{"formula": "Ru(0001), with a quarter layer of O in hcp hollows (2×2)", "case": "surface Ru atom (bonded to H, O and 9 Ru, and to Si of the adsorbate; 1.0 Å below the adsorbate-free surface's top heavy atom; one of 2 alike) beside reacted SiH4 (split into SiH2 (on Ru) and 2 × H (on Ru)), coverage 0.99 per nm²", "xc": "RPBE ΔSCF on r2SCAN+rVV10 geometries", "remark": "its lab check passed, but had no case like this; other products may be lower", "binding energy Eb of the ruthenium 3d5/2 level with respect to the Fermi energy after calibration to one experimental line [eV]": 280.00, "binding energy offset of the ruthenium 3d5/2 photoemission peak from the substrate's own peak [eV]": 0.00}
{"formula": "the gas-phase dissociative electron attachment e⁻ + RuO3F → RuO3⁻ + F", "xc": "ωB97M-V//ωB97X-D3(BJ)", "remark": "not checked against measurements", "thermochemical threshold at 0 K [eV]": -0.33}
{"formula": "C substituting for one Ru atom at a depth of 4.3 Å in Al-terminated RuAl(100)", "case": "C relaxes off the site", "xc": "rev-vdW-DF2", "height of the carbon atom over the uppermost atoms of the pristine surface [Å]": -5.84, "C displacement from the ideal lattice site [Å]": 2.19, "d_min(C–Al) [Å]": 1.93, "d_min(C–Ru) [Å]": 1.94, "Bader effective charge of C [e]": -1.41, "maximum host-atom displacement [Å]": 0.43}
{"formula": "clean Si(111)-2×2 with adatoms", "case": "gain peak (mostly the symmetric Si-H stretch of SiH2 bonded to two Si) in the infrared difference spectrum (after less before, reacting groups only, field normal to the surface, 20 cm-1 line width) of the step Si2H6(g) → Si2H5* + H* (at an adatom and the nearest rest atom (bare Si and bare Si)), 1.5 nm² cell", "xc": "r2SCAN+rVV10", "remark": "the product may have lower forms", "ν̃_harm [cm⁻¹]": 2168}
{"formula": "zinc-blende ZnS", "sg": "F-43m", "case": "N on S's site, in its lowest form at each charge", "xc": "DFT (r2SCAN)", "remark": "not checked against measurements", "relaxation volume ΔV_rel of the -1 charge state, Fermi energy at the valence band edge [Å^3]": -19.6, "relaxation volume ΔV_rel of the -1 charge state, Fermi energy at the conduction band edge [Å^3]": -29.0, "biaxial strain coefficient of the formation energy ((001) plane, tensile strain positive) in charge state -1, Fermi energy at the valence-band maximum [meV/%]": 77, "dE_f/dε (uniaxial stress ∥ [110], tensile ε > 0, q = -1, EF = E_VBM) [meV/%]": 40}
{"formula": "wurtzite aluminium nitride", "case": "pair made of a missing Al atom and a missing N atom, charge +1, spin 1/2, about C1 symmetry, nucleus: Al with 4 N at 1.88 to 1.90 Å, 4.62 Å from the atom with the most spin", "xc": "PBEsol on HSE06 geometries", "remark": "the isotropic part lacks core polarization", "a_iso(²⁷Al) [MHz]": 5.53, "axial hyperfine coupling constant b of ²⁷Al with A∥ = a + 2b [MHz]": 1.10}
{"formula": "Mo lattice-matched in-plane to an W(110) substrate", "xc": "r2SCAN+rVV10", "remark": "this method missed its lab check on wetting", "formation energy per atom of monolayer 1 relative to the unstrained bulk metal (negative = wetting) [eV]": -0.21, "ΔEf (ML 2) per atom vs. unstrained bulk metal [eV]": -0.02, "ΔEf (ML 3) per atom vs. unstrained bulk metal [eV]": -0.02, "Δγ = (EML/sub − E_sub − N E_bulk)/A [J/m2]": -0.48, "per-atom atomization energy of the first adsorbed monolayer, to free atoms and the bare substrate [eV]": 6.20, "ΔE_bury per atom (first ML beneath one substrate layer) [eV]": 0.19}
{"formula": "the aqueous equilibrium [Sn(OH)4(H2O)2] + NH3 ⇌ [Sn(NH3)(OH)4(H2O)] + H2O", "xc": "ωB97M-V/SMD//B3LYP-D4 with 12 explicit outer waters plus a DLPNO-CCSD(T) correction found without them", "remark": "not checked against measurements, and ωB97M-V/SMD's mean absolute error on binding constants is 1.8 log units", "base-10 logarithm of the equilibrium constant at 25 °C": 6.0}